DFT results

Formula, Space group, System, Theory, Result
Pt8V, I4/mmm, calculated at 300 K, DFT-r2SCAN, third- to second-order force ratio F3/F2 in percent at classical thermal displacements 16; percent 4-phonon contribution to τ⁻¹ of heat-carrying phonons 6
BiCa2NSr, P4/mmm, calculated at 600 K, r²SCAN+rVV10, third- to second-order force ratio F3/F2 in percent at classical thermal displacements 20; percent 4-phonon contribution to τ⁻¹ of heat-carrying phonons 18; coherence contribution to lattice thermal conductivity in percent 9
B4InO7, Pmn21, calculated at 300 K, DFT-r2SCAN, third- to second-order force ratio F3/F2 in percent at classical thermal displacements 10; percent 4-phonon contribution to τ⁻¹ of heat-carrying phonons 10; coherence contribution to lattice thermal conductivity in percent 7
CaLa2Te4, I-42d, calculated at 300 K, r²SCAN+rVV10, third- to second-order force ratio F3/F2 in percent at classical thermal displacements 18; percent 4-phonon contribution to τ⁻¹ of heat-carrying phonons 13; coherence contribution to lattice thermal conductivity in percent 19
thorium titanate, C2/c, calculated at 600 K, DFT-r2SCAN, third- to second-order force ratio F3/F2 in percent at classical thermal displacements 19; percent 4-phonon contribution to τ⁻¹ of heat-carrying phonons 13; coherence contribution to lattice thermal conductivity in percent 35
Zr2Te, Pnma, at 600 K, DFT-r2SCAN, third- to second-order force ratio F3/F2 in percent at classical thermal displacements 21; percent 4-phonon contribution to τ⁻¹ of heat-carrying phonons 7; coherence contribution to lattice thermal conductivity in percent 14
yttrium fluoride, P63/m, calculated at 300 K, DFT-r2SCAN, third- to second-order force ratio F3/F2 in percent at classical thermal displacements 16; percent 4-phonon contribution to τ⁻¹ of heat-carrying phonons 4; coherence contribution to lattice thermal conductivity in percent 4
B2Ca2MgO6, C2/m, calculated at 600 K, DFT-r2SCAN, third- to second-order force ratio F3/F2 in percent at classical thermal displacements 19; percent 4-phonon contribution to τ⁻¹ of heat-carrying phonons 27; coherence contribution to lattice thermal conductivity in percent 35
Rb2PrCl5, Pnma, at 300 K, r²SCAN+rVV10, third- to second-order force ratio F3/F2 in percent at classical thermal displacements 26; percent 4-phonon contribution to τ⁻¹ of heat-carrying phonons 13; coherence contribution to lattice thermal conductivity in percent 27
europium(II) hydride, Pnma, calculated at 300 K, DFT-r2SCAN, third- to second-order force ratio F3/F2 in percent at classical thermal displacements 23; percent 4-phonon contribution to τ⁻¹ of heat-carrying phonons 8; coherence contribution to lattice thermal conductivity in percent 2
As3LaMg3, R-3, calculated at 300 K, r²SCAN+rVV10, third- to second-order force ratio F3/F2 in percent at classical thermal displacements 19; percent 4-phonon contribution to τ⁻¹ of heat-carrying phonons 3; coherence contribution to lattice thermal conductivity in percent 3
MgMo2O5, Cmcm, at 600 K, r²SCAN+U, third- to second-order force ratio F3/F2 in percent at classical thermal displacements 21; percent 4-phonon contribution to τ⁻¹ of heat-carrying phonons 24; coherence contribution to lattice thermal conductivity in percent 20
CHo2N2O2, P-3m1, calculated at 600 K, DFT-r2SCAN, third- to second-order force ratio F3/F2 in percent at classical thermal displacements 22; percent 4-phonon contribution to τ⁻¹ of heat-carrying phonons 21; coherence contribution to lattice thermal conductivity in percent 10
Ga2TaSbO8, Cmmm, at 600 K, DFT-r2SCAN, third- to second-order force ratio F3/F2 in percent at classical thermal displacements 19; percent 4-phonon contribution to τ⁻¹ of heat-carrying phonons 14; coherence contribution to lattice thermal conductivity in percent 12
SmAlO3, Pnma, at 600 K, DFT-r2SCAN, third- to second-order force ratio F3/F2 in percent at classical thermal displacements 16; percent 4-phonon contribution to τ⁻¹ of heat-carrying phonons 11; coherence contribution to lattice thermal conductivity in percent 21
Al2CNb3, P4132, calculated at 300 K, DFT-r2SCAN, third- to second-order force ratio F3/F2 in percent at classical thermal displacements 11; percent 4-phonon contribution to τ⁻¹ of heat-carrying phonons 2; coherence contribution to lattice thermal conductivity in percent 1